{"formula": "Ce2U2O7", "sg": "Fd-3m, No. 227", "xc": "r2SCAN+U", "magnetic moment [μB per atom]": 0.55}
{"formula": "Ag3UI2F6", "sg": "C2/m, No. 12", "xc": "r2SCAN+U", "magnetic moment [μB per atom]": 0.08}
{"formula": "BaLa2Ni9", "sg": "R-3m, No. 166", "xc": "r2SCAN", "magnetic moment [μB per atom]": 0.13}
{"formula": "Sc3In", "sg": "Pmmn, No. 59", "xc": "r2SCAN", "magnetic moment [μB per atom]": 0.48, "lab value": "Sc3In (P63/mmc): saturation moment per atom = 0.0413 μB"}
{"formula": "KBaOsO4", "sg": "I4mm", "xc": "r2SCAN", "magnetic moment [μB per atom]": 0.00}
{"formula": "Na2Ni3(PO4)2(OH)2", "sg": "C2/m, No. 12", "xc": "r2SCAN+U", "magnetic moment [μB per atom]": 0.00}
{"formula": "ScTa2Ru3", "sg": "P4/mmm, No. 123", "xc": "r2SCAN", "magnetic moment [μB per atom]": 0.05}
{"formula": "Li2EuScF8", "sg": "I-4", "xc": "r2SCAN", "magnetic moment [μB per atom]": 0.50}
{"formula": "K3Cr2UTe6", "sg": "C2/m, No. 12", "xc": "r2SCAN+rVV10", "magnetic moment [μB per atom]": 0.75}
{"formula": "MgMnP2O7", "sg": "P21/c", "xc": "r2SCAN+U", "magnetic moment [μB per atom]": 0.00}
{"formula": "Na3Ni2RuO6", "sg": "C2/m, No. 12", "xc": "r2SCAN+U", "magnetic moment [μB per atom]": 0.00}
{"formula": "YSc3Se2", "sg": "C2/m, No. 12", "xc": "r2SCAN", "magnetic moment [μB per atom]": 0.00}
{"formula": "KCu2MoBr8", "sg": "P-1, No. 2", "xc": "r2SCAN+U+rVV10", "magnetic moment [μB per atom]": 0.00}
{"formula": "CoPd3Au", "sg": "Cm", "xc": "r2SCAN", "magnetic moment [μB per atom]": 0.55}
{"formula": "Cs2IrBrCl5", "sg": "I4mm, No. 107", "xc": "r2SCAN+rVV10", "magnetic moment [μB per atom]": 0.00}
{"formula": "V6FeGa", "sg": "Pm-3, No. 200", "xc": "r2SCAN", "magnetic moment [μB per atom]": 0.09}
{"formula": "Na3Ce2ScSe6", "sg": "C2/m, No. 12", "xc": "r2SCAN+rVV10", "magnetic moment [μB per atom]": 0.00}
{"formula": "LiSrVF6", "sg": "P-31c, No. 163", "xc": "r2SCAN+U", "magnetic moment [μB per atom]": 0.22}
{"formula": "FeCo2Ni", "sg": "P4/mmm, No. 123", "xc": "r2SCAN", "magnetic moment [μB per atom]": 1.77}
{"formula": "BaMnO2At", "sg": "Cmcm, No. 63", "xc": "r2SCAN+U+rVV10", "magnetic moment [μB per atom]": 0.00}
{"formula": "ScCo2In", "sg": "Pmma, No. 51", "xc": "r2SCAN", "magnetic moment [μB per atom]": 0.00}
{"formula": "Ti9NbZn2", "sg": "P4/mmm, No. 123", "xc": "r2SCAN", "magnetic moment [μB per atom]": 0.00}
{"formula": "Zr4AuC3", "sg": "P6_3/mmc, No. 194", "xc": "r2SCAN", "magnetic moment [μB per atom]": 0.06}
{"formula": "Ra2CuWO6", "sg": "I4/mmm, No. 139", "xc": "r2SCAN", "magnetic moment [μB per atom]": 0.00}
{"formula": "Y7BiSe5", "sg": "Cmcm, No. 63", "xc": "r2SCAN+rVV10", "magnetic moment [μB per atom]": 0.06}
{"formula": "PuZrN2Te", "sg": "P2_1/m, No. 11", "xc": "r2SCAN", "magnetic moment [μB per atom]": 0.80}
{"formula": "FePd8Pt2", "sg": "C2/m, No. 12", "xc": "r2SCAN", "magnetic moment [μB per atom]": 0.60}
{"formula": "Ni5(TeO3)4Br2", "sg": "C2/c, No. 15", "xc": "r2SCAN+U+rVV10", "magnetic moment [μB per atom]": 0.00}
{"formula": "RaLaMgRuO6", "sg": "I-4, No. 82", "xc": "r2SCAN", "magnetic moment [μB per atom]": 0.00}
{"formula": "CeCu4Al8", "sg": "I4/mmm, No. 139", "xc": "r2SCAN", "magnetic moment [μB per atom]": 0.00}
{"formula": "Nb25S48", "sg": "Cm", "xc": "r2SCAN", "magnetic moment [μB per atom]": 0.00}
{"formula": "LaNi4Au8", "sg": "I4/mmm", "xc": "r2SCAN", "magnetic moment [μB per atom]": 0.00}